According to transition-state theory on r2SCAN+rVV10, the reaction C8H11O2Si* + H2 → C8H12O2Si + H* at a full inhibitor layer of trimethoxy(phenyl)silane (bound by SiPh(OMe)3 + H* → SiC8H11O2* + CH4O; 2.1 per nm²) on OH-terminated amorphous SiO2 (4.1 OH nm⁻²) (10 Pa gas pressure, 1.45 nm² cell) (remark: this method missed its lab check on layers' densities and losses; one patch of a glass that a learned potential made; the slab has a lower form) has a base-10 logarithm of the per-site net rate in s⁻¹ at 150 °C, assuming no competing reactions of -28.6, a base-10 logarithm of the per-site net rate in s⁻¹ at 250 °C, assuming no competing reactions of -22.7, a base-10 logarithm of the per-site net rate in s⁻¹ at 350 °C, assuming no competing reactions of -18.7 and a base-10 logarithm of the per-site net rate in s⁻¹ at 450 °C, assuming no competing reactions of -15.8.